In4MgAgLa (P4/mmm) by HSE12s → N(E) within ~0.2 eV of E_F 0.391 states/eV per atom
Bi2O2Te (I4/mmm), -1.6% biaxial strain in the (110) plane by LDA (VWN) → N(E) within ~0.2 eV of E_F 0.060 states/eV per atom